Computed values

[GGA-PBEsol] perovskite CaTiO₃:Na,Nb (4 Na_Ca + 4 Nb_Ti per 8 f.u.), single stress-free SQS, space group P1, pseudocubic axes a ≤ b ≤ c, single-domain response at 0 K and constant strain (remark: the same calculation in r2SCAN+rVV10 missed its lab check; the perovskite cell's tilts and polarity may come from its cation order; the cell is polar, so this may be a frozen ferroelectric's response; r2SCAN+rVV10 overestimates undoped CaTiO3's permittivity): mean static dielectric constant ε0 = 135, static k-value in the a direction = 189, total (electronic + ionic) dielectric constant along b = 125, static dielectric constant along c = 93.3
[r2SCAN+rVV10] α-AlF₃(011̄2) + 1 AlF₃, reaction Al(OiPr)* + F* + iPrOH(g) → Al(OiPr)2* + HF(g) at the added Al atom (originally bonded to 5 F), surface unit cell of 1.92 nm² (remark: not checked against measurements): energy of reaction for ligand uptake = -0.09 eV
[r²SCAN] amorphous mixed oxide of indium, gallium and zinc in the atomic proportions 1:2:1, O atom (bonded to 2 In and 1 Ga; 3.72 Å from the defect) at interstitial H (charge -1; as a hydroxyl; nearest metals Ga at 2.2 Å, Zn at 2.4 Å, Zn at 2.5 Å, Ga at 2.5 Å and Zn at 2.6 Å) (remark: not checked against measurements; a learned potential made the glass; metals trap two of the electrons, and in HSE06 such forms are almost never as stable as charge +1; includes a lasting rearrangement of the glass; without the cell's charged background, about 0.2 eV higher per unit of positive charge; with the core hole its sign may differ): initial-state O 1s binding energy relative to the average for oxygen in the defect-free film = -0.78 eV, defect-induced initial-state shift in the O 1s binding energy of the same atom = -0.30 eV
[RPBE on rescaled rev-vdW-DF2 geometries] subsurface interstitial B under the stepped Ru(10-15) surface, 1.0 B atoms/nm², most stable site 2.15 to 4.3 Å deep (remark: the same calculation in rev-vdW-DF2 missed its lab check on pure metals): solution energy of boron with respect to gaseous BH₃ less 3/2 H₂ (exothermic negative) = 0.01 eV, energy relative to adsorbed B = 1.60 eV
[binary-encounter-Bethe (BEB) theory on G0W0 levels//ωB97X-D3(BJ)] gaseous AlMe, name: methylaluminium (remark: this method missed its lab check): peak electron-impact total ionization cross section (TICS) = 7.46 Å²
[r²SCAN] amorphous ternary oxide containing gallium and zinc in a mole ratio of 2 to 1, O atom (bonded to 1 Ga and 2 Zn; 2.66 Å from the defect) at an O vacancy with one H 3.5 Å away (charge -1; as H on metal; the missing O was bonded to 2 Ga and 1 Zn; the metals nearest to the vacant site are Ga at 1.3 Å, Ga at 1.8 Å, Zn at 2.1 Å, Ga at 3.2 Å and Ga at 3.5 Å) (remark: such values missed their lab check; a learned potential made the glass; metals trap two of the electrons): electric quadrupole coupling constant C_Q of the O-17 nucleus = -5.42 MHz, quadrupolar asymmetry = 0.81
[rev-vdW-DF2//r2SCAN+rVV10] fluorinated α-Al2O3(0001), with 10.2 F per nm², reaction Al(acnac)* + 2 F* → Al vacancy + AlF2(acnac)(g) (acnac = 4-iminopent-2-en-2-olate) at a top Al atom (originally bonded to 3 F and 3 O), in a rebuilt form of the surface, 1.37 nm² cell (remark: not checked against measurements; the surface has many rebuilt forms, and lower ones may exist): energy cost of releasing the etch product from the surface into the gas phase = 4.84 eV
[G0W0@ωB97X-D3(BJ)//ωB97X-D3(BJ)] gaseous SnH2(OH2), name: aquadihydridotin (remark: not checked against measurements): ionisation energy of occupied level 2, counted from the highest, degenerate levels grouped = 10.4 eV, ionisation energy of occupied level 3, counted from the highest, degenerate levels grouped = 13.5 eV, ionisation energy of occupied level 4, counted from the highest, degenerate levels grouped = 15.7 eV, ionisation energy of occupied level 5, counted from the highest, degenerate levels grouped = 16.6 eV, ionisation energy of occupied level 6, counted from the highest, degenerate levels grouped = 20.3 eV, ionisation energy of occupied level 7, counted from the highest, degenerate levels grouped = 34.0 eV
[PBEsol (partly with r2SCAN force constants) + T-matrix and Boltzmann transport] hexagonal gallium nitride, Nb_Ga, q = +1, S = 1/2, no electron-phonon scattering, defect density 1e20 cm⁻³, orientational average (remark: the same calculation in r2SCAN missed its lab check on dopants that give free carriers; the defect's scattering is probably a little low; leaves out scattering by the defect's spin or reorientation; from a small supercell, whose images affect the defect strongly; sensitive to a small gap between the defect's levels): κL (300 K, defect IFC perturbation only) = 110 W/mK
[LC-ωPBE-D3(BJ)/SMD//B3LYP-D4] cleavage of the Si–N bond in the cluster model Si(OSiH₃)(NH₂)₂–NHSiH₃ of silicon oxynitride by HF with H₃PO₄ in water, extra explicit H2O: 3, etchant: 1 mol/L, preassociated, mechanism: associative (remark: this method missed its lab check; the change with temperature is unreliable; probably overstates the barrier, as another protonated group would leave first; another of the molecules may react from a side branch more easily; ωB97M-V's Si-N barriers are far below those from measured etch rates): base-10 logarithm of the per-bond Eyring rate in s⁻¹ at 80 °C and a pre-associated etchant concentration of 1 mol L⁻¹ = 0.0, base-10 logarithm of the per-bond Eyring rate in s⁻¹ at 160 °C and a pre-associated etchant concentration of 1 mol L⁻¹ = 2.5
[HSE06 on r2SCAN geometries] Sb2Te3, recoiling Te atom, tetradymite structure, bonded to 6 Sb, 140-atom cell at 0 K, at r2SCAN+rVV10's lattice, kicked along [0.09 0.91 -1 -0.23], 41° from pointing at a bonded neighbour, on a line that passes 0.9 Å from the Te atom 4.3 Å ahead, one trajectory after a recoil of 17.2 eV (remark: not checked against measurements): stored energy E_stored of the displacement damage after structural relaxation = 2.97 eV
[harmonic transition-state theory on RPBE//rev-vdW-DF2] reaction IrCp(CO)* → Ir(Cp)* + CO* on Ir(100) (remark: an adsorbate's ring lies on the surface, and has nearly left its metal; an earlier saddle may be higher): lg(k_fwd/s⁻¹) at 200 °C = 4.8, lg(k_fwd/s⁻¹) at 300 °C = 6.1, lg(k_fwd/s⁻¹) at 400 °C = 6.9
[r2SCAN + transition-state theory with a kT/h prefactor] a regular O atom near the interface of SiO2 on Si0.5Ge0.5(001) strained to Si, 0.1 Å into the Si0.5Ge0.5 from interface 2, total charge +1, reaction: H in a bond of the channel → H on the interface's O (remark: one path at one site in one model; more than one step, with one saddle converged; not checked against measurements): base-10 logarithm of the zero-point-corrected forward rate in s⁻¹ at 125 °C = -6.1, base-10 logarithm of the zero-point-corrected forward rate in s⁻¹ at 400 °C = 1.9, common logarithm of the zero-point-corrected back-reaction rate in s⁻¹ at 125 °C = -3.4, common logarithm of the zero-point-corrected back-reaction rate in s⁻¹ at 400 °C = 3.5
[r2SCAN on HSE06 geometries] zinc-blende GaAs in F-43m, Ga on As's site next to a vacancy of As, charge +2, spin 1/2, about Cs symmetry, nucleus: Ga with 4 Ga at 2.35 to 2.46 Å, part of the defect and with the most spin (remark: probably depends on the cell's size): spin density integrated over the atom's Voronoi cell = 0.204 electrons
[r2SCAN+rVV10//rev-vdW-DF2] C2H6 adsorbed on Al-terminated D023-ZrAl3(110) (remark: the same calculation in rev-vdW-DF2 missed its lab check on binding energies): ΔG of adsorption at 200 °C and a pressure of 10 Pa, harmonic adsorbate model = 0.72 eV, ΔG of adsorption at 300 °C and a pressure of 10 Pa, harmonic adsorbate model = 0.90 eV, ΔG of adsorption at 400 °C and a pressure of 10 Pa, harmonic adsorbate model = 1.08 eV
[r2SCAN+rVV10] isolated slab with 6 metal-atom layers built from bulk ferroelectric Pca21 HfO₂ in the (100) orientation, polar axis: c, supercell: 1×2 (51 Å²), surfaces: bare, defects per supercell: 2 Sm_Hf + 1 V_O, dopant position: second cation layer (remark: not checked against measurements): Sm doping energy relative to bixbyite Sm₂O₃ as reactant and monoclinic HfO₂ as product = 0.600 eV per Sm, change in vacuum-level discontinuity on dopant incorporation (surface near the dopants minus remote surface) = -0.66 eV
[HSE] a-Al₂O₃-coated a-InGaZn₄O₇, added Sn atom (bonded to 4 O at 2.09 to 2.44 Å; 6.7 Å into the amorphous InGaZn4O7 from the interface) at Sn on Zn's site with added H (charge +1; 6.2 Å into the amorphous InGaZn4O7 from the interface) in a stack (remark: one small model of the interface; includes a wider rearrangement of the stack): q_Sn (IAO, ground state) = 0.84 e
[r²SCAN] anatase TiO₂ (I41/amd) with Ta at 1.56% of the Ti positions and a dopant density of 4.6 × 10²⁰ /cm³, periodically repeated neutral dopants, lattice constants fixed at the undoped r2SCAN values (remark: not checked against measurements): spin-orbit-induced change in the band-filling energy EF − Ec of the undoped host at equivalent rigid-band electron doping = 0.000 eV
[r2SCAN + transition-state theory with r2SCAN vibrations] Al6Re in Cmcm, stoichiometric crystal (remark: this method missed its lab check on diffusion in compounds; a lower path may exist): Ea of Al net-transport diffusivity (not tracer) at 300 °C, ∥ c = 1.75 eV, log₁₀(Dc / cm² s⁻¹) for net Al transport at 100 °C (non-tracer) = -25.3, log₁₀(Dc / cm² s⁻¹) for net Al transport at 300 °C (non-tracer) = -17.1, log₁₀(Dc / cm² s⁻¹) for net Al transport at 400 °C (non-tracer) = -14.8, D0,c(Al), net-transport diffusivity, not tracer = 0.02 cm²/s, ΔV* for Al diffusion ∥ c (net transport, not tracer) = 0.55 atomic volumes
[HSE] cubic indium oxide, Os_In, charge +3, spin 1, on the In site with 6 O at a mean 2.19 Å, about C2 symmetry, nucleus: O with 1 Os at 2.08 Å and 3 In at 2.16 to 2.30 Å, 2.08 Å from the atom with the most spin, mean of 2 alike: ¹⁷O hyperfine coupling (Axx + Ayy + Azz)/3 = 2.00 MHz, anisotropic part b of the ¹⁷O hyperfine interaction (A∥ = a_iso + 2b) = -2.50 MHz, e²qQ/h for ¹⁷O = -2.88 MHz, η_EFG = 0.12, spin density integrated over the atom's Voronoi cell = 0.027 electrons, s-projected spin magnetization within the atom's PAW sphere = -0.001 electrons
[rev-vdW-DF2//r2SCAN+rVV10] ZnF₂(110) carrying one additional ZnF₂ formula unit, ligand transfer F* + Sn(acac)2 → acac* + SnF(acac), which hands acac to the added Zn atom (originally bonded to 5 F), surface unit cell of 1.65 nm² (remark: r2SCAN+rVV10 missed its lab check on barriers; a higher saddle may lie on the way; a lower path may exist; a more strongly bound state lies off this path; the saddle covers only a later part of the step): overall energy barrier, desorption included (largest energy rise from any state to any later state) = 0.80 eV
[r²SCAN] amorphous ternary oxide containing indium and gallium in a mole ratio of 1 to 5, Ga atom (bonded to 5 O at 1.86 to 2.06 Å), melt-quench model no. 6, without defects (remark: such values missed their lab check; a learned potential made the glass): ⁷¹Ga NMR quadrupolar coupling parameter C_Q = 10.4 MHz, quadrupolar asymmetry = 0.72
[rev-vdW-DF2] subsurface N interstitial at the Si-terminated TaSi₂(101̄2) surface, adsorbate density 9.8 N nm⁻² (10/cell), lowest-energy subsurface position of the weakest-bound atom for depths down to 2.15 Å, remaining adsorbates on the surface (remark: the layer reconstructs the surface, and other reconstructions may be lower; metastable, as a structure with a displaced host atom lies lower): Δr_max of the host atoms (due to all N in the cell) = 1.44 angstrom, N-induced host strain energy (supercell total for all N atoms) = 8.13 eV
[r2SCAN+rVV10] unmodified (1̄11) face of monoclinic-phase HfO₂, ligand transfer O* + TaF5 → O-TaF4* + F*, which hands F to a top Hf atom (originally bonded to 6 O), surface unit cell of 1.31 nm²: product-state length of the new F-Hf bond = 1.92 angstrom, product-state length of the new Ta-O bond = 2.15 angstrom